r²SCAN run on FeCo₂Pd₆ in P-31m, trigonal finished: ΔEf = -0.05 eV per atom
DD-r2SCANH with spin-orbit coupling run on RbAlTi₃O₈ in Cm, monoclinic finished: DD-r²SCANH direct–fundamental gap difference Eg,dir − Eg = 0.03 eV